Q: What does revPBE give for AlB2-type CaSi2 (P6/mmm)?
A: The mean density of states in a window of roughly ±0.2 eV centred on EF is 0.539 states/eV per atom, the Fermi velocity averaged over the Fermi surface is 6.781 10⁵ m/s and the total energy with respect to the R-3m structure is 87.95 meV atom⁻¹.